DFT results

| Crystal | Method | Bulk modulus [GPa] |
|---|---|---|
| palladosilicide (palladium silicide) | r2SCAN meta-GGA | 193 |